Simulation summary

r2SCAN run on half-Heusler PtHfGe finished: lowest ω_opt(Γ) (< 0 if imaginary) = 172.3 cm⁻¹
PET-OMat-S (machine-learned potential) run on InBPSb (space group R3m) finished: lowest ω_opt(Γ) (< 0 if imaginary) = 71.70 cm⁻¹
rigid-ion Morse (force field) run on h-MgO (space group P63/mmc), -1.6% biaxial strain in the (11-20) plane finished: lowest ω_opt(Γ) (< 0 if imaginary) = 253.7 cm⁻¹
r2SCAN run on lithium scandate (LiScO2) (space group P41212) finished: lowest ω_opt(Γ) (< 0 if imaginary) = 74.46 cm⁻¹
MACE-MPA-0 (machine-learned potential) run on Ir2NiRhAl8 (space group C222) finished: lowest ω_opt(Γ) (< 0 if imaginary) = 54.30 cm⁻¹
SevenNet-l3i5 (machine-learned potential) run on wurtzite GaAs (space group P63mc), at 2 GPa finished: lowest ω_opt(Γ) (< 0 if imaginary) = 59.71 cm⁻¹
PET-OMat-S (machine-learned potential) run on magnesium germanium nitride (MgGeN2) (space group R3m) finished: lowest ω_opt(Γ) (< 0 if imaginary) = 145.6 cm⁻¹
PBE run on cadmium manganese telluride CdMnTe2 (space group P3m1) (remark: not the ground state) finished: lowest ω_opt(Γ) (< 0 if imaginary) = 32.09 cm⁻¹
PBEsol run on Ga2GeSiO7 (space group Cm) finished: lowest ω_opt(Γ) (< 0 if imaginary) = -47.03 cm⁻¹
PBE run on indium monoselenide (InSe), free-standing 2D crystal, biaxial strain ε∥ = -1% finished: lowest ω_opt(Γ) (< 0 if imaginary) = 34.11 cm⁻¹
PBEsol run on α-beryllium sulfate, -3% uniaxial deformation along [110], cell otherwise fixed finished: lowest ω_opt(Γ) (< 0 if imaginary) = 173.7 cm⁻¹, average high-frequency dielectric constant = 2.456, n_avg (long-wavelength limit, mean over directions) = 1.567
PBE run on vanadium niobium carbide VNbC2 (space group P-6m2) finished: lowest ω_opt(Γ) (< 0 if imaginary) = 275.9 cm⁻¹
r2SCAN run on Hg2SeTe (space group R3m), on the lattice of Cd2SeTe finished: lowest ω_opt(Γ) (< 0 if imaginary) = 15.64 cm⁻¹
MACE-MPA-0+D3(BJ) (machine-learned potential) run on α-copper indium diselenide, -1% axial strain in the [001] direction finished: lowest ω_opt(Γ) (< 0 if imaginary) = 52.00 cm⁻¹
r2SCAN run on delta-SnAu (space group P63/mmc) finished: lowest ω_opt(Γ) (< 0 if imaginary) = 49.35 cm⁻¹
PBEsol run on Ac2ZnSn (space group Fm-3m), +1% biaxial strain in the (001) plane finished: lowest ω_opt(Γ) (< 0 if imaginary) = 82.98 cm⁻¹
PBE run on cinnabar-type mercury telluride, (0001) biaxial strain, ε = -2% finished: lowest ω_opt(Γ) (< 0 if imaginary) = 16.04 cm⁻¹
PBE+D3(BJ) run on Sb2S2Te (space group I4/mmm) finished: lowest ω_opt(Γ) (< 0 if imaginary) = -63.64 cm⁻¹
PBE run on Fe-Mn compound FeMn2 (space group P-3m1) (remark: doubtful) finished: lowest ω_opt(Γ) (< 0 if imaginary) = 128.5 cm⁻¹
SevenNet-l3i5 (machine-learned potential) run on lanthanum lutetium oxide (LaLuO3) (space group P3m1) finished: lowest ω_opt(Γ) (< 0 if imaginary) = 89.49 cm⁻¹
PBE+D3(BJ) run on MoSTe (space group R3m), (0001) biaxial strain, ε = +3.6% finished: lowest ω_opt(Γ) (< 0 if imaginary) = 159.6 cm⁻¹
LDA run on Hg4S2SeTe (space group P3m1) finished: lowest ω_opt(Γ) (< 0 if imaginary) = 12.60 cm⁻¹
PBEsol run on Nb-W-Al compound NbWAl6 (space group P4/mmm), at p = 4 GPa finished: lowest ω_opt(Γ) (< 0 if imaginary) = 127.1 cm⁻¹
MACE-MPA-0 (machine-learned potential) run on sodium chromium tungsten sulfide NaCrWS4 (space group P2/m) finished: lowest ω_opt(Γ) (< 0 if imaginary) = -107.2 cm⁻¹
PBE run on Al2GaP2As (space group Imm2) finished: lowest ω_opt(Γ) (< 0 if imaginary) = 98.84 cm⁻¹
PET-MAD-S 1.6 (machine-learned potential) run on zirconium silicon sulfide (ZrSiS) (space group P4/nmm) finished: lowest ω_opt(Γ) (< 0 if imaginary) = 133.3 cm⁻¹
PET-MAD-S 1.6 (machine-learned potential) run on Co2GaAl (space group P4/mmm), -0.8% biaxial strain in the (100) plane finished: lowest ω_opt(Γ) (< 0 if imaginary) = 200.8 cm⁻¹
LDA run on half-Heusler NiTiSi finished: lowest ω_opt(Γ) (< 0 if imaginary) = 312.3 cm⁻¹
r2SCAN run on barium tin zirconium oxide BaSnZr2O6 (space group Pmm2) finished: lowest ω_opt(Γ) (< 0 if imaginary) = 27.97 cm⁻¹, average high-frequency dielectric constant = 4.906, n_avg (long-wavelength limit, mean over directions) = 2.215
PET-MAD-S 1.6+D3(BJ) (machine-learned potential) run on Ga2TeSe (space group P63mc), +3% biaxial strain in the (0001) plane finished: lowest ω_opt(Γ) (< 0 if imaginary) = 18.49 cm⁻¹
Stillinger-Weber (force field) run on Cd3HgS3Te (space group Cm) finished: lowest ω_opt(Γ) (< 0 if imaginary) = 59.84 cm⁻¹
PET-OMat-S (machine-learned potential) run on magnesium cadmium zinc oxide Mg2CdZnO4 (space group P3m1), (11-20) biaxial strain, ε = +1% finished: lowest ω_opt(Γ) (< 0 if imaginary) = 59.00 cm⁻¹